DFT-HSE06 gives the v_Ga–H_i complex in β-gallium(III) oxide (remark: the host may rearrange around v_Ga–H_i(+1); v_Ga–H_i can rearrange into a lower defect) an ε(+1/−1) − Ev of 1.53 eV and an Ec − ε(+1/−1) of 2.66 eV.
DFT-HSE06 predicts that the In_Cd defect in Cd1 Cs1 O9 P3 in Pnma has an ε(+1/−1) − Ev of 4.97 eV and an Ec − ε(+1/−1) of 1.46 eV.
DFT-HSE06 predicts that the Mg_Cu defect in Cu2 S2 Si1 Te2 Zn1 in C2 has an ε(+1/0) − Ev of 1.76 eV and an Ec − ε(+1/0) of 0.02 eV.
DFT-HSE06 gives the Li_Zn defect in zincblende zinc sulphide in F-43m (remark: further charges may be stable) an ε(+1/−1) − Ev of 0.21 eV and an Ec − ε(+1/−1) of 3.16 eV.